First-principles data

Crystal; Space group; Theory; Remark; E_form [eV/atom]
CaZnGe; #194; r2SCAN; -; -0.62
CoNiCuAl₃; #99; HSE06; doubtful: it includes the strain energy of another functional's geometry; -0.50
La₄AuZn₂Al; #12; HSE06; doubtful: it includes the strain energy of another functional's geometry; -0.47
In₂Al₂BAs₃P₂; #8; PBEsol; -; -0.17